Calculations on near-interfacial V_O defect with one Cl atom added, a-Al₂O₃ on a-InGaZnO₄ (at a depth of 2.0 Å in amorphous Al₂O₃ from interface 1) with HISS (remark: one site in one model; a lower structure may be missing; not checked against measurements) yield an energy required to remove the Cl atom to a free atom, with the Fermi level at the VBM of amorphous InGaZnO₄ of 0.03 eV, an energy released on binding a free Cl atom, with the Fermi level at mid-gap of amorphous InGaZnO₄ of 1.81 eV and a binding energy with respect to atomic Cl (positive = exothermic binding) at EF = EC of amorphous InGaZnO₄ of 3.58 eV.